Calculated properties

We ran optB88-vdW on hexagonal MoVS4 [P-6m2, #187] (-3.6% biaxial strain in the (0001) plane) and found that its net magnetic moment μ is 0.1 μ_B/atom.
We ran revTPSS on wurtzite-stannite MgCu2SiSe4 (-3% uniaxial strain along [100]) and found that its harmonic average of the effective mass of holes over crystal directions is 0.474 m0.